{"formula": "hydroxylated monoclinic HfO2(001), with 7.6 bridging OH per nm²", "case": "band of the antisymmetric Hf-O stretch of O bonded to three Hf (the 2nd highest in wavenumber of 3 such; one mode per cell) at the reacting site after the step O-H* + O-HfCl3* → (O)2HfCl2* + HCl (earlier: HfCl4 binds at O-H and loses Cl as HCl; one surface proton had also moved), 1.1 nm² cell", "xc": "PBEsol", "remark": "the product may have lower forms", "mean bond length ⟨r⟩ of the stretching bonds [Å]": 2.043}
{"formula": "OH-terminated amorphous SiO₂ (4.1 OH nm⁻²)", "case": "band of the Si-O stretch of OH bonded to Si (the 3rd highest in wavenumber of 3 such; one mode per cell) at the reacting site before the step O-H* + O-SiMe2(NMe2)* → (O)2SiMe2* + HNMe2 (earlier: SiMe2(NMe2)2 binds at O-H and loses NMe2 as HNMe2), cell area 1.5 nm²", "xc": "r²SCAN+rVV10", "remark": "one small patch, and a learned potential made the glass", "mean bond length ⟨r⟩ of the stretching bonds [Å]": 1.630, "interatomic force constant along the bond axis, from the Cartesian Hessian [eV/Å²]": 25.8}
{"formula": "hydroxylated (11̄02) surface of α-Al₂O₃ at OH coverages of 4.1 nm⁻² (terminal) and 4.1 nm⁻² (bridging)", "case": "band of the O-H stretch of hydrogen-bonded OH bonded to three Al (4 modes per cell) at the reacting site before the step O-H* + HfCl4 → O-HfCl3* + HCl, cell area 1.2 nm²", "xc": "r²SCAN+rVV10", "mean bond length ⟨r⟩ of the stretching bonds [Å]": 1.013, "interatomic force constant along the bond axis, from the Cartesian Hessian [eV/Å²]": 28.9, "d(H···O) [Å]": 1.65}
{"formula": "a-Si₃N₄ surface (4.3 NH₂ nm⁻², 4.3 NH nm⁻²)", "case": "band of the antisymmetric N-H stretch of hydrogen-bonded NH2 bonded to Si (one mode per cell) at the reacting site before the step N-H* + HfCl4 → N-HfCl3* + HCl, cell area 1.2 nm²", "xc": "r²SCAN+rVV10", "remark": "one small patch, and a learned potential made the glass", "mean bond length ⟨r⟩ of the stretching bonds [Å]": 1.007, "interatomic force constant along the bond axis, from the Cartesian Hessian [eV/Å²]": 43.2, "d(H···N) [Å]": 2.13}
{"formula": "bare Mo(110)", "case": "band of the symmetric C-H stretch of CH2 bonded to C and three Mo (one mode per cell) at the reacting site after the step ZnEt2 → ZnEt* + Et*, 1.1 nm² cell", "xc": "rev-vdW-DF2", "remark": "the product may have lower forms", "mean bond length ⟨r⟩ of the stretching bonds [Å]": 1.137}
{"formula": "otherwise hydrogen-terminated Si(110) surface", "case": "band of the Si-H stretch of SiH bonded to three Si (the higher in wavenumber of 2 such; one mode per cell) at the reacting site after the step SiH3CH3(g) → SiH3* + CH3* (at two bonded surface atoms (bare Si and bare Si)), cell area 1.3 nm²", "xc": "rev-vdW-DF2", "remark": "the product may have lower forms", "mean bond length ⟨r⟩ of the stretching bonds [Å]": 1.502}
{"formula": "amorphous InGaZnO4 with 6.9 OH per nm²", "case": "band of the symmetric C-H stretch of CH3 bonded to Si (3 modes per cell) at the reacting site after the step O-H* + SiMe3(NMe2) → O-SiMe3* + HNMe2, 1.2 nm² cell", "xc": "rev-vdW-DF2", "remark": "one small patch, and a learned potential made the glass; the product may have lower forms", "mean bond length ⟨r⟩ of the stretching bonds [Å]": 1.104}
{"formula": "pristine Ru(0001)", "case": "band of the Ti-Cl stretch of Cl bonded to Ti (one mode per cell) at the reacting site before the step TiCl3* → TiCl2* + Cl* (earlier: TiCl4 dissociates at its bond to Cl), cell area 1.0 nm²", "xc": "PBEsol", "mean bond length ⟨r⟩ of the stretching bonds [Å]": 2.199}